CaNi2GeSi (P4/nmm) was studied in HISS, where its volume equals 15.3 Å³/atom.
Within r2SCAN, In3B2As5 (Imm2) is found to have a volume of 21.7 Å³/atom.
W2Ru5Co (Amm2) was studied in HSE06, where its volume equals 13.4 Å³/atom.
intermetallic Zr3Pd3Al2Ga (Amm2) (Amm2 ordered phase, 50% dissimilar pairs) was studied in PBEsol, where its volume equals 17.3 Å³/atom.